crystal & symmetry & case & method & remark & result & experiment \\
\hline
lead(II) fluoride & - & film with its surfaces parallel to the (001) planes, about 8 Å thick, with tin in place of the outermost lead & DFT-LDA & - & electron affinity 2.91 eV & - \\
sulfur & P3_121, No. 152 & Sb_S center, 1/27 substitution & vdW-DF-cx & - & net spin moment of the cell 1 μB; largest spin moment on one atom 0.716 μB & - \\
NbW2S5Se & Cm, No. 8 & free-standing 2D crystal, N = 2 layers & PBE+D3(BJ) & doubtful & work function 5.77 eV & - \\
ReSSe & P-6m2, No. 187 & - & optB88-vdW & - & density of states within about 0.4 eV of the Fermi level 0.772 states/eV per atom & - \\
Ni2MnFe & P4/mmm & (110) surface, 5.6 Å film & DFT-LDA & - & magnetic moment 1.97 μB/atom & - \\
Si2GeN4 & P1, No. 1 & neutral v_N center (site 9 of 16), supercell of 28 atoms & r²SCAN & - & calculated gap between filled and empty levels 0.000 eV & - \\
Sc5InN6(010) slab & Cmmm, No. 65 & film 20.5 angstroms in thickness & PET-MAD-S 1.6 (machine-learned potential) & - & surface energy 1.41 J/m2 & - \\
SrNi2Ge2(100) slab & I4/mmm, No. 139 & film 8.3 angstroms in thickness & vdW-DF-C09 & - & density of states within about 0.2 eV of the Fermi level 0.565 states/eV per atom & - \\
IGZO & R3m, No. 160 & - & r²SCAN & - & volume 11.6 Å³/atom & - \\
PdTa2S3Se3 & Cm, No. 8 & free-standing 2D crystal, 1 monolayer & PBE+D3(BJ) & doubtful & work function 5.32 eV & - \\
silver(111) slab & - & film 14.0 angstroms in thickness & EAM (force field) & - & surface energy 0.62 J/m2 & Ag (Fm-3m): mean surface energy 1.12 J/m² (polycrystal) \\
ordered LiTa0.5Nb0.5O3(11-20) slab & R-3, No. 148 & film 5.2 angstroms in thickness & HSE06@PBE & doubtful: the cells may differ in a second way, such as a distortion that only some of them made, so their differences needn't come from the stated change & calculated band gap 5.39 eV & - \\